Si(100)-(2×1) with one OH and one H coadsorbed on each dimer in a non-alternating arrangement along the row, surface Si atom (bonded to H and 2 Si, and to Cl of the adsorbate; 1.5 Å below the adsorbate-free surface's top heavy atom) beside reacted Cl2 (split into 2 × Cl (on Si)), surface coverage 0.85 nm⁻²
functional: r2SCAN ΔSCF on r2SCAN+rVV10 geometries
remark: other products may be lower
Si 2p3/2 core ionization energy (relative to the vacuum level of the surface with no adsorbate, calibrated using one experimental peak): 104.73 eV
Si 2p3/2 chemical shift referenced to the substrate's own Si 2p3/2 line: 1.16 eV
initial-state Si 2p3/2 chemical shift referenced to the substrate signal: 0.75 eV
final-state relaxation term in BE(Si 2p3/2) − BE(substrate Si 2p3/2): 0.41 eV

OH-terminated amorphous SiO2 (4.1 OH nm⁻²), surface Si atom (bonded to 4 O, and to O of the adsorbate; 1.4 Å below the adsorbate-free surface's top heavy atom) beside intact adsorbed Ti(OMe)4, surface coverage 0.69 nm⁻²
functional: HSE06 ΔSCF on r2SCAN+rVV10 geometries
remark: its lab check passed, but had no case like this; one small patch, and a learned potential made the glass; the surface is metastable, as it has a lower form
Si 2p3/2 core ionization energy (relative to the vacuum level of the surface with no adsorbate, calibrated using one experimental peak): 109.13 eV
Si 2p3/2 chemical shift referenced to the substrate's own Si 2p3/2 line: 0.22 eV